First-principles data

a 5-layer stack of BN in Ab Bc Cb Ba Ac stacking, sites lettered from the bottom, anions in capitals
functional: HSE06 on r²SCAN+rVV10 geometries
remark: not checked against measurements
E_VBM(K) − E_vac (top side): -6.277 eV
share of the VBM partial charge density in layer 1 from the bottom: 100 %
share of the VBM partial charge density in layer 2 from the bottom: 0.00 %
share of the VBM partial charge density in layer 3 from the bottom: 0.00 %
share of the VBM partial charge density in layer 4 from the bottom: 0.00 %
share of the VBM partial charge density in layer 5 from the bottom: 0.00 %

Janus MoSSe monolayer (Se-Mo-S, S facing up) on a single WSe2 layer in AbA CbC registry, bottom-up stacking notation, uppercase anions, strained into a commensurate 1×1 cell
functional: rev-vdW-DF2
remark: not checked against measurements
valence band maximum with respect to the top-surface vacuum level: -6.044 eV
vacuum-aligned CBM (top-side vacuum reference): -4.759 eV

5-layer stack of WSe2 in AbA BcB CaC AcA CbC stacking, stacking sequence read from the bottom up, capital letters denote anions
functional: HSE06 on r²SCAN+rVV10 geometries
remark: not checked against measurements
valence-band maximum (VBM) at Γ vs. vacuum above the slab: -5.295 eV
share of the VBM partial charge density in layer 1 from the bottom: 2 %
share of the VBM partial charge density in layer 2 from the bottom: 16 %
share of the VBM partial charge density in layer 3 from the bottom: 37 %
share of the VBM partial charge density in layer 4 from the bottom: 35 %
share of the VBM partial charge density in layer 5 from the bottom: 10 %

trilayer MoSe2/MoSe2/WSe2 (AbA/BaB/AbA, bottom layer first), bottom-up stacking notation, uppercase anions, strained into a commensurate 1×1 cell
functional: optB86b-vdW
remark: not checked against measurements
valence band maximum with respect to the top-surface vacuum level: -5.184 eV
vacuum-aligned CBM (top-side vacuum reference): -4.141 eV

5-layer stack of MoS2 in AbA BcB CbC BcB AbA stacking, stacking sequence read from the bottom up, capital letters denote anions
functional: HSE06 on r²SCAN+rVV10 geometries
remark: not checked against measurements
valence-band maximum (VBM) at Γ vs. vacuum above the slab: -5.722 eV
share of the VBM partial charge density in layer 1 from the bottom: 5 %
share of the VBM partial charge density in layer 2 from the bottom: 26 %
share of the VBM partial charge density in layer 3 from the bottom: 37 %
share of the VBM partial charge density in layer 4 from the bottom: 26 %
share of the VBM partial charge density in layer 5 from the bottom: 5 %

AbbA BccB-stacked parallel InSe bilayer, strain: +1% biaxial, stacking order: bottom → top, anions: uppercase
functional: optB86b-vdW
remark: not checked against measurements
valence band maximum with respect to the top-surface vacuum level: -5.775 eV
vacuum-aligned CBM (top-side vacuum reference): -4.902 eV

a 4-layer stack of MoSe2 in AbA BcB CaC AbA stacking, sites lettered from the bottom, anions in capitals
functional: rev-vdW-DF2 with spin-orbit coupling
remark: not checked against measurements
valence-band maximum (VBM) at Γ vs. vacuum above the slab: -5.288 eV
share of the VBM partial charge density in layer 1 from the bottom: 3 %
share of the VBM partial charge density in layer 2 from the bottom: 24 %
share of the VBM partial charge density in layer 3 from the bottom: 52 %
share of the VBM partial charge density in layer 4 from the bottom: 21 %
energy of the conduction band bottom at 0.56 of the Γ-to-K line with the top-side vacuum level set to zero: -4.387 eV

a bilayer of H-MoSTe (Te-Mo-S from the bottom) on WSe2 in AbA BcB stacking, sites lettered from the bottom, anions in capitals, strained to a common lattice
functional: DFT-LDA
remark: not checked against measurements
valence band maximum with respect to the top-surface vacuum level: -6.182 eV
vacuum-aligned CBM (top-side vacuum reference): -5.233 eV

antiparallel SnSe2 homobilayer with the stacking sequence AbC AcB, strain: +2% biaxial, stacking order: bottom → top, anions: uppercase
functional: rev-vdW-DF2 with spin-orbit coupling
remark: not checked against measurements
vacuum-aligned VBM (upper-side vacuum as zero, at 0.41 of the Γ-to-K path): -6.131 eV
share of the VBM partial charge density in layer 1 from the bottom: 51 %
share of the VBM partial charge density in layer 2 from the bottom: 49 %
conduction band edge at M with respect to the vacuum level above the slab: -5.593 eV
CBM weight on layer 1 from the bottom: 32 %
CBM weight on layer 2 from the bottom: 68 %

R-type WS2 homobilayer with AbA BcB stacking, compressive normal stress of 2 GPa across the layers, letters run bottom to top, capital letters denote anions
functional: r²SCAN+rVV10
remark: not checked against measurements
valence-band maximum (VBM) at Γ vs. vacuum above the slab: -5.430 eV
share of the VBM partial charge density in layer 1 from the bottom: 46 %
share of the VBM partial charge density in layer 2 from the bottom: 54 %
vacuum-aligned CBM at K (top-side vacuum reference): -4.092 eV
CBM weight on layer 1 from the bottom: 100 %
CBM weight on layer 2 from the bottom: 0.00 %

bilayer of WSSe (Se-W-S from the bottom) on MoSSe (Se-Mo-S from the bottom) in AbA CaC stacking, bottom-up stacking notation, uppercase anions, strained into a commensurate 1×1 cell
functional: HSE06 on r²SCAN+rVV10 geometries
remark: not checked against measurements
valence-band maximum (VBM) at Γ vs. vacuum above the slab: -6.123 eV
share of the VBM partial charge density in layer 1 from the bottom: 15 %
share of the VBM partial charge density in layer 2 from the bottom: 85 %
vacuum-aligned CBM at K (top-side vacuum reference): -5.027 eV
CBM weight on layer 1 from the bottom: 100 %
CBM weight on layer 2 from the bottom: 0.00 %

a stack of α-In2Se3-type Ga2Se3 (fourfold side up), α-In2Se3-type Ga2Se3 (fourfold side down) and α-In2Se3-type Ga2Se3 (fourfold side down) (bottom to top) in AcBbA BaAcB AbBcA stacking, sites lettered from the bottom, anions in capitals
functional: r²SCAN+rVV10
remark: not checked against measurements; rough, as the gap is nearly or fully closed
valence band edge relative to the vacuum level above the top surface (at 0.32 of the distance from Γ to M): -6.372 eV
share of the VBM partial charge density in layer 1 from the bottom: 0.00 %
share of the VBM partial charge density in layer 2 from the bottom: 0.00 %
share of the VBM partial charge density in layer 3 from the bottom: 100 %
conduction band minimum at Γ relative to the top vacuum level: -6.246 eV
CBM weight on layer 1 from the bottom: 49 %

antiparallel HfSe2 homobilayer with the stacking sequence AbC AcB, stacking sequence read from the bottom up, capital letters denote anions
functional: DFT-LDA
remark: not checked against measurements
valence band maximum with respect to the top-surface vacuum level: -5.451 eV
vacuum-aligned CBM (top-side vacuum reference): -5.278 eV

an SnS-type monolayer of GeSe, at -2% strain along the armchair axis with the other axis held, relaxed from a polar start
functional: PBEsol with spin-orbit coupling
remark: not checked against measurements
valence band maximum relative to the vacuum above (at 0.80 of the way from Γ to X): -4.197 eV
conduction band minimum relative to the vacuum above (at 0.80 of the way from Γ to X): -3.432 eV

parallel two-layer stack with HfSe2 (AbC) below and PtSe2 (AbC) above, bottom-up stacking notation, uppercase anions, strained into a commensurate 1×1 cell
functional: rev-vdW-DF2
remark: not checked against measurements
valence band maximum with respect to the top-surface vacuum level: -5.714 eV
vacuum-aligned CBM (top-side vacuum reference): -5.285 eV

bilayer PtS2 (parallel, AbC BcA stacking), stacking sequence read from the bottom up, capital letters denote anions
functional: DFT-LDA
remark: not checked against measurements
valence band maximum with respect to the top-surface vacuum level: -6.034 eV
vacuum-aligned CBM (top-side vacuum reference): -4.941 eV

stack of MoS2, WS2 and WS2 (bottom to top) in AbA BcB CaC stacking, bottom-up stacking notation, uppercase anions, strained into a commensurate 1×1 cell
functional: DFT-LDA
remark: not checked against measurements
valence band maximum with respect to the top-surface vacuum level: -5.435 eV
vacuum-aligned CBM (top-side vacuum reference): -4.465 eV

bilayer of MoSSe (S-Mo-Se from the bottom) on MoSSe (Se-Mo-S from the bottom) in AbA BaB stacking, stacking sequence read from the bottom up, capital letters denote anions
functional: rev-vdW-DF2
remark: not checked against measurements
valence band maximum with respect to the top-surface vacuum level: -4.894 eV
vacuum-aligned CBM (top-side vacuum reference): -3.937 eV

WSSe/WSe2 heterobilayer with AbA CaC stacking (WSSe on top, Se-W-S from bottom to top), bottom-up stacking notation, uppercase anions, strained into a commensurate 1×1 cell
functional: DFT-LDA
remark: not checked against measurements
valence band maximum with respect to the top-surface vacuum level: -5.852 eV
vacuum-aligned CBM (top-side vacuum reference): -4.516 eV

WS2 monolayer on a polar CuBiP2S6 monolayer, 2×2 WS2 on the Cu side of a 1×1 polar layer strained to match, P toward WS2
functional: r²SCAN+rVV10
remark: not checked against measurements
valence band maximum relative to the vacuum above (at Γ in the supercell's folded zone): -5.850 eV
share of the VBM partial charge density in layer 1 from the bottom: 9 %
share of the VBM partial charge density in layer 2 from the bottom: 91 %
conduction band minimum relative to the vacuum above (at K in the supercell's folded zone): -3.988 eV
CBM weight on layer 1 from the bottom: 0.00 %
CBM weight on layer 2 from the bottom: 100 %

AbA-BcB-stacked parallel H-MoTe2 bilayer, compressive normal stress of 8 GPa across the layers, letters run bottom to top, capital letters denote anions
functional: r²SCAN+rVV10
remark: not checked against measurements
valence-band maximum (VBM) at Γ vs. vacuum above the slab: -4.416 eV
share of the VBM partial charge density in layer 1 from the bottom: 47 %
share of the VBM partial charge density in layer 2 from the bottom: 53 %
vacuum-aligned CBM at K (top-side vacuum reference): -4.143 eV
CBM weight on layer 1 from the bottom: 100 %
CBM weight on layer 2 from the bottom: 0.00 %

antiparallel bilayer of boron phosphide on MoS2 in AbA Cb stacking, bottom-up stacking notation, uppercase anions, strained into a commensurate 1×1 cell
functional: r²SCAN+rVV10
remark: not checked against measurements
E_VBM(K) − E_vac (top side): -5.328 eV
share of the VBM partial charge density in layer 1 from the bottom: 10 %
share of the VBM partial charge density in layer 2 from the bottom: 90 %
vacuum-aligned CBM at K (top-side vacuum reference): -4.267 eV
CBM weight on layer 1 from the bottom: 48 %
CBM weight on layer 2 from the bottom: 52 %

4-layer stack of MoSi2N4 in AbBcBbA BcCaCcB CaAbAaC AbBcBbA stacking, stacking sequence read from the bottom up, capital letters denote anions
functional: rev-vdW-DF2 with spin-orbit coupling
remark: not checked against measurements
valence-band maximum (VBM) at Γ vs. vacuum above the slab: -5.157 eV
share of the VBM partial charge density in layer 1 from the bottom: 89 %
share of the VBM partial charge density in layer 2 from the bottom: 11 %
share of the VBM partial charge density in layer 3 from the bottom: 0.00 %
share of the VBM partial charge density in layer 4 from the bottom: 0.00 %
vacuum-aligned CBM at K (top-side vacuum reference): -3.836 eV

a parallel bilayer of PtS2 on GaS in AbbA BcA stacking, sites lettered from the bottom, anions in capitals, strained to a common lattice
functional: r²SCAN+rVV10
remark: not checked against measurements
vacuum-aligned VBM (upper-side vacuum as zero, at 0.23 of the Γ-to-K path): -6.325 eV
share of the VBM partial charge density in layer 1 from the bottom: 47 %
share of the VBM partial charge density in layer 2 from the bottom: 53 %
conduction band minimum (CBM) relative to the top-side vacuum level, at 0.46 of the way from Γ to M: -4.648 eV
CBM weight on layer 1 from the bottom: 3 %
CBM weight on layer 2 from the bottom: 97 %